DFT results

Within ωB97M-V//ωB97X-D3(BJ), F⁻ formation from gas-phase NbF4⁻ by neutral loss of NbF3 (remark: not checked against measurements; a ground state's spin is unsure) is found to have an energy of dissociation at 0 K of 4.01 eV. rock salt-type AlN:Ca,Zr (16.7% Ca, 16.7% Zr, relative to all cations) (cell and ions relaxed to zero stress, single Al32Ca8Zr8N48 SQS cell) was studied in DFT-PBEsol (remark: the same calculation in r2SCAN+rVV10 missed its lab check), where its energy relative to the wurtzite-type (B4) structure equals 148.3 meV per formula unit. The reaction MoCl4* + H2 → MoHCl3* + HCl on amorphous TiO2 with 4.1 OH per nm², carrying the product of O-H* + MoCl5 → O-MoCl4* + HCl (1.46 nm² supercell, gas pressure 10 Pa) was studied in transition-state theory on HSE06-D3(BJ)//r2SCAN+rVV10 (remark: not checked against measurements; one patch of a glass that a learned potential made), where its log10 of the net turnover frequency in s⁻¹ at 150 °C, neglecting competing reactions equals -10.9, its log10 of the net turnover frequency in s⁻¹ at 250 °C, neglecting competing reactions equals -7.7, its log10 of the net turnover frequency in s⁻¹ at 350 °C, neglecting competing reactions equals -5.7 and its log10 of the net turnover frequency in s⁻¹ at 450 °C, neglecting competing reactions equals -4.2. Within ωB97M-V/SMD//B3LYP-D4, the aqueous cleavage of the Si-O bond of SiF3-OSi(OH)F2 (a cluster model of SiO2) by HF with H3O⁺ (3 further explicit waters, etchant at 1 mol/L, its parts already together, associative path) (remark: this method missed its lab check) is found to have an electronic energy change on forming the reactant complex from the isolated reactants of -41.0 kJ/mol, an electronic energy of the first transition state (Si-F bond formation) relative to the separated reactants of -35.3 kJ/mol, an electronic energy of INT1 (adduct) relative to the isolated reactants of -70.1 kJ/mol, an electronic energy change from the separated reactants to the second transition state, in which a new Si–O bond is formed of -50.6 kJ/mol, an electronic energy of the second intermediate (adduct) relative to the isolated reactants of -66.3 kJ/mol and an electronic energy of TS3 (H transfer) relative to the separated reactants of -55.4 kJ/mol. the reaction Ir(MeCp)(cod)* + O* → Ir(cyclo[CCH2CH2CHCHCH2CH2CH])(MeCp)* + OH* on Ir(111) (cod: 1,5-cyclooctadiene) was studied in RPBE//rev-vdW-DF2 (remark: a lower path, on which other bonds change too, may exist), where its activation barrier with respect to the separately adsorbed reactants equals 1.40 eV. The adsorbed product of the step O-Ta(NMe2)4* + H2O → O-Ta(NMe2)3(OH)* + HNMe2 (earlier: Ta(NMe2)5 binds at O-H and loses NMe2 as HNMe2) on hydroxylated α-cristobalite SiO2(101) (single silanols, 4.9 OH/nm²) (areal coverage of 0.61 per square nanometer) was studied in r2SCAN on r2SCAN+rVV10 geometries (remark: the product may have lower forms), where its adsorbate-induced vacuum level shift relative to the adsorbate-free surface equals -0.84 eV. Within r2SCAN+rVV10, polar orthorhombic (Pca21) ZrO2 with Gd on 12.5% of the cation sites and Ta on 12.5% of the cation sites (σ = 0, one Zr24Gd4Ta4O64 SQS supercell, coherent polarization reversal with polar/spacer layer exchange) (remark: this method missed its lab check; real films switch at far lower fields) is found to have an intrinsic coercive field for forward switching, from the steepest slope of the energy path of 6.4 MV/cm and an intrinsic coercive field from max. dE/dP along the path, backward switching of 9.3 MV/cm. Within r2SCAN+rVV10, iPrOH adsorbed on bare InP(110) (molecular adsorption, coverage 0.68 nm⁻²) is found to have an adsorbate charge state from Bader charge analysis (net charge, electron gain negative) of 0.00 e and an adsorbate-induced shift of the vacuum level of -0.55 eV. Within rev-vdW-DF2, the reaction Rh(cod)(Cp)* → Rh(cod)* + (Cp)* on Rh(111) (cod: 1,5-cyclooctadiene) (remark: this method puts whole depositions too far uphill) is found to have a ΔEr (each adsorbed species calculated separately) of -2.05 eV. wurtzite GaN with Ca on 16.7% of the cation sites and Si on 16.7% of the cation sites ((0001) film at -2% biaxial strain, one quasi-random Ga32Ca8Si8N48 cell) was studied in DFT (LDA) (remark: not checked against measurements), where its longitudinal acoustic velocity along c (open circuit) equals 7.83 km/s. Within r2SCAN ΔSCF on r2SCAN+rVV10 geometries, a surface Ni atom (bonded to 4 Si, and to Cl of the adsorbate; 0.2 Å above the adsorbate-free surface's top heavy atom) beside intact adsorbed TaCl5 on bare, unpassivated NiSi(010) (space group No. 62, Pnma setting, b shortest) (areal coverage of 0.89 per square nanometer) (remark: its lab check passed, but had no case like this; the thin slab distorts; the surface is metastable, as it has a lower form; its calibration, in a metal, may not carry over; at best metastable, as a reacted form is lower) is found to have an EB(Ni 2p3/2) (EF = 0, calibrated to one experimental line) of 852.92 eV. the cleavage of the Si–H bond in the SiH(SiH3)2–H cluster model of silicon by F⁻ in aqueous solution (2 additional explicit water molecules, 1 M etchant, associative mechanism) was studied in ωB97M-V/C-PCM//B3LYP-D4 (remark: this method missed its lab check), where its largest free energy barrier at 25 °C measured from the reactants or any preceding minimum equals 115.3 kJ/mol and its base-10 logarithm of the per-bond Eyring rate in s⁻¹ at 25 °C and an etchant concentration of 1 mol L⁻¹ equals -7.4. Within hybrid DFT (HSE06), N on O's site in rutile GeO2 (P42/mnm) (in its lowest form at each charge) (remark: the supercell may bias an open shell's anisotropy; not checked against measurements) is found to have a CTL (0/-1) referenced to the valence band edge, cell volume changed hydrostatically by -1.5% of 2.262 eV, a CTL (0/-1) referenced to the valence band edge, cell volume changed hydrostatically by +1.5% of 2.222 eV, a (0/-1) charge transition level above the VBM at -2% biaxial strain in the (001) plane of 2.286 eV, a (0/-1) charge transition level above the VBM at +2% biaxial strain in the (001) plane of 2.183 eV, a Fermi level above EV at which the stable charge state changes between 0 and -1, at -1% strain under uniaxial stress along [100] of 2.256 eV and a Fermi level above EV at which the stable charge state changes between 0 and -1, at +1% strain under uniaxial stress along [100] of 2.242 eV. Within r2SCAN+rVV10, isolated Cr atom on free-standing monolayer h-BN with a tetravacancy (one N and its 3 neighbours removed) whose 6 rim sites are occupied by O (at the saddle point for penetration through the sheet) is found to have an atom–sheet distance, measured from the sheet's mid-plane of 0.00 Å, an atoms-in-molecules (AIM) charge on Cr of 0.63 e, a Hirshfeld magnetic moment of Cr of 5.01 μ_B, a net magnetic moment (spin) of 6 μ_B, a closest Cr–O distance of 2.55 Å and a closest Cr–B distance of 2.95 Å. Substitutional Ca solute on the Re site at the (0001) deformation fault (I2) in rhenium (#194) was studied in DFT (r2SCAN) (remark: not checked against measurements), where its ΔE_seg (site adjacent to the fault plane, nearest position, negative = segregation favored) equals -0.881 eV. Within hybrid DFT (HSE06), the arsenic vacancy in zinc-blende gallium(III) arsenide (#216) (charge 0, spin 1/2, about Cs symmetry, nucleus: As with 4 Ga at 2.45 to 2.46 Å, 6.28 Å from the atom with the most spin, mean of 2 alike) (remark: this charge is never the stable one; rough, as it's sensitive to the k-mesh) is found to have an eQV_zz/h at the ⁷⁵As nucleus of 7.17 MHz and a nuclear quadrupole coupling asymmetry η of 0.40.